Computed values

- Lu3Ir2Ge3 [Cmcm, orthorhombic], r2SCAN-optimized geometry with lattice parameters a < b < c: LAK Sharvin conductance per unit area through the (001) plane 0.256 ×10¹⁵ S/m², Sharvin conductance per unit area through the (100) plane 0.372 ×10¹⁵ S/m², Sharvin conductance per unit area through the (010) plane 0.240 ×10¹⁵ S/m², Sharvin conductance per unit area through the (110) plane 0.361 ×10¹⁵ S/m², Sharvin conductance per unit area through the (101) plane 0.367 ×10¹⁵ S/m², Sharvin conductance per unit area through the (011) plane 0.240 ×10¹⁵ S/m²
- HfF4(100), reaction Hf* + 4 F* + 4 CH3OH(g) → Hf vacancy + Hf(OCH3)4(g) + 4 HF(g) at a top Hf atom (originally bonded to 6 F), 1.52 nm² cell: rev-vdW-DF2//r2SCAN+rVV10 (remark: r2SCAN+rVV10 missed its lab check on which materials etch) total reaction energy per atom removed 4.47 eV
- polar orthorhombic (Pca21) Hf0.5Zr0.5O2 with Y on 6.25% of the cation sites and compensating vacancies on 1.56% of the O sites, (111) film at +1% biaxial strain, one quasi-random Hf15Zr15Y2O63 cell, lowest unconstrained path found for polarization reversal in 32 formula units: r2SCAN+rVV10 (remark: not checked against measurements) energy barrier to polarisation reversal, ΔE_b 33.5 meV per formula unit
- single Si adatom on bare C54-TiSi2(001): rev-vdW-DF2 (remark: not checked against measurements; the thin slab distorts; the surface is metastable, as it has a lower form) atomic adsorption energy with respect to the isolated atom (negative means binding) -5.011 eV
- SiOCH, modeled as methylated amorphous SiO2 with 2.8 Si-CH3 and 1.4 OH per nm², tris(acetylacetonato)iridium adsorbed on a full inhibitor layer of (dimethylamino)trimethylsilane (bound by SiMe3(NMe2) + H* → SiC3H9* + C2H7N; 0.7 per nm²), A = 1.45 nm² per cell: HSE06-D3(BJ)//r2SCAN+rVV10 (remark: not checked against measurements; crowded by its periodic images; one patch of a glass that a learned potential made; the slab may have a lower form) non-dissociative adsorption energy (negative if bound) -1.16 eV
- gas-phase protolysis Ni(CH2CHCH2)Cp + CH3OH → Ni(CH3O)Cp + CH3CHCH2: transition-state theory with Eckart tunneling on PBE0-D3(BJ)//ωB97X-D3(BJ) (remark: the same calculation in ωB97M-V missed its lab check on rates; needs a change of spin, so may be far slower) log10 of the triplet-channel high-pressure limiting rate coefficient in cm³ molecule⁻¹ s⁻¹ at 100 °C -19.5, log10 of the triplet-channel high-pressure limiting rate coefficient in cm³ molecule⁻¹ s⁻¹ at 200 °C -18.2, log10 of the triplet-channel high-pressure limiting rate coefficient in cm³ molecule⁻¹ s⁻¹ at 300 °C -17.3, log10 of the triplet-channel high-pressure limiting rate coefficient in cm³ molecule⁻¹ s⁻¹ at 400 °C -16.7
- amorphous In-Zn oxide (In:Zn = 1:3), O atom (bonded to 1 In and 3 Zn; 3.05 Å from the defect) (the lower in coupling of 2 such) at an O vacancy (charge 0; the missing O was bonded to 1 In and 3 Zn; nearest metals Zn at 1.4 Å, Zn at 1.8 Å, In at 2.0 Å, Zn at 2.5 Å and Zn at 3.1 Å): HSE06 on r2SCAN geometries (remark: such values missed their lab check; a learned potential made the glass; the structure isn't a minimum in HSE06) ¹⁷O NMR quadrupolar coupling parameter C_Q -1.97 MHz
- reaction Mo((CH3)3CN)2(N(CH3)2)2* → Mo((CH3)3CN)(N(CH3)2)2* + (CH3)3CN* on Si-terminated tetragonal MoSi2(112) precovered with 15.7 Si per nm², in-plane cell area 1.65 nm²: harmonic transition-state theory on RPBE//rev-vdW-DF2 (remark: the surface itself rearranges; the layer rearranges into a lower form than its reference; the search may have missed a lower arrangement of the layer; the layer is metastable; only an estimate, as no saddle converged; may be too fast, as any rise to the separated fragments isn't counted) log₁₀ of the forward rate constant k_f (s⁻¹) at 200 °C -6.1, log₁₀ of the forward rate constant k_f (s⁻¹) at 300 °C -3.0, log₁₀ of the forward rate constant k_f (s⁻¹) at 400 °C -0.7, log10 of the reactive sticking coefficient at 300 °C -22.2
- orthorhombic Sb2Se3 [Pnma], P on Sb's site, on the 4c site with 6 Se neighbours at a mean 2.95 Å: DD-RSH-CAM shortest P–Se bond length, q = +2 2.27 Å, phosphorus displacement from the lattice site in the +2 charge state 0.91 Å, shortest P–Se bond length, q = 0 2.30 Å, phosphorus displacement from the lattice site in the 0 charge state 0.40 Å, shortest P–Se bond length, q = -2 2.29 Å, phosphorus displacement from the lattice site in the -2 charge state 1.32 Å
- the aqueous cleavage of the Sn-O bond of Sn(OH)3-OSn(OH)3 (a cluster model of SnO2) by HF2⁻, 1 further explicit water, etchant at 1 mol/L, a path on which the metal first binds the new group: ωB97M-V/SMD//B3LYP-D4 (remark: this method missed its lab check; the metal has fewer neighbors than in many solids, so may react far more easily than its film; the metal may hold too few waters; with so few waters the separated reactants lie too high, so the etchant seems too reactive; ωB97M-V's barriers on metals are below measured ones; forms with a further bridge, which can be much lower, were left out) gas-phase electronic energy term in the Gibbs free energy barrier ΔG‡ at 25 °C 34.8 kJ mol⁻¹, solvation contribution to the Gibbs free energy of activation (implicit solvent, 25 °C) 12.2 kJ mol⁻¹, zero-point component ΔE_ZPE of the Gibbs activation energy at 25 °C -2.1 kJ mol⁻¹, finite-temperature enthalpy correction to the Gibbs free energy barrier (without ZPVE) at 25 °C -0.7 kJ mol⁻¹, −TΔS‡ at 25 °C 0.8 kJ mol⁻¹
- a-In-Ga-O (cation ratio In:Ga = 3:1), Ga atom (neighbours O at 1.81, 1.82, 1.83 and 1.93 Å; nearest metal Ga at 3.05 Å; 2.53 Å from the defect) at interstitial H (charge +1; as a hydroxyl; nearest metals Ga at 2.5 Å, In at 2.7 Å, Ga at 2.9 Å, Ga at 3.2 Å and In at 3.2 Å): r²SCAN (remark: such values missed their lab check; a learned potential made the glass; the sign means little, as η is near 1) ⁷¹Ga quadrupole coupling C_Q (eQV_zz/h) -14.0 MHz, quadrupole asymmetry parameter η 0.97
- N-loss channel forming CHCC⁻ in DEA to gaseous HC3N, parent molecule: cyanoacetylene: CCSD(T)//ωB97X-D3(BJ) (remark: not checked against measurements; a ground state's spin is unsure) thermodynamic energy threshold E_thr at 0 K 6.48 eV
- indium phosphide [P63mc, hexagonal], inversion domain boundary described by Holt's model, with (10-10) boundary plane,, after a lateral shift from the ideal structure: LDA on r2SCAN geometries (remark: not checked against measurements) planar fault energy 382 mJ/m²
- GaN(0001), with three F for every four top Ga atoms, reaction Ga(CH3)2* + F* + CH4(g) → Ga(CH3)3* + HF(g) at a top Ga atom (originally bonded to 3 N and 3 F), 1.40 nm² cell: RPBE//r2SCAN+rVV10 (remark: not checked against measurements; a state may be metastable; the polar slab has an unscreened field) reaction energy of the ligand's uptake 1.84 eV
- the reaction H2* → 2 H* on Mo(110) precovered with 4.5 N(CH3)2 per nm², 1.12 nm² cell: r2SCAN+rVV10//rev-vdW-DF2 (remark: the same calculation in rev-vdW-DF2 missed its lab check on clean surfaces' barriers; it may split as it lands; the layer rearranges into a higher form than its reference, and a lower one may exist; no saddle, as the path falls straight to the products; the top lies below the separated reactants or products) activation energy along the proposed path, from the adsorbed reactant -0.11 eV
- clean Si(001)-2×1, with its top layer of Ge, reaction Sb (adatom) + Ge (top layer) → Sb (top layer) + Ge (adatom) (an adatom's exchange into the top layer), 2.36 nm² cell: rev-vdW-DF2//r2SCAN+rVV10 (remark: not checked against measurements) reaction energy -0.11 eV